We ran r²SCAN with semicore states on an O atom (bonded to 1 In, 1 Ga and 1 Zn at 1.82 to 2.11 Å) in amorphous InGaZnO4 (defect-free, quenched sample 1) (remark: such values missed their lab check; a learned potential made the glass) and found that its ¹⁷O quadrupolar coupling constant C_Q is 4.15 MHz.